Simulation summary

Q: What does RPBE give for CoCu3 (space group Pm-3m)?
A: The net magnetic moment μ is 0.33 μB/atom.

Task: estimate the r2SCAN+D3(BJ) result for a neutral Te vacancy defect (next to 3 Ti) in S2SnTe2Ti (space group P3m1) (cell size N_atoms = 24).
Answer: avg. 1NN radial relaxation around the defect (+ outward, − inward) 0.181 Å and maximum host-atom displacement 0.207 Å